First-principles data

Calculations on In₂CrCl₄ in I4/mmm with r2SCAN+U+rVV10 yield a spin polarisation of the current of 100 %.